First-principles data

Compound	System	Theory	Remark	O 1s BE shift, initial-state part (reference: O bonded to C in gas-phase HCOOH) [eV]
hydroxylated hexagonal La<sub>2</sub>O<sub>3</sub>(0001) surface at a coverage of 10.0 OH nm⁻²	O atom (bonded to C, and to La of the surface; accepting an H bond from O) of intact adsorbed HCOOH, coverage = 0.83/nm2	r2SCAN ΔSCF on r2SCAN+rVV10 geometries	not checked against measurements; one of several forms of this termination; the surface is metastable, as it has a lower form; at best metastable, as a reacted form is lower; a bond of the surface opens	-2.37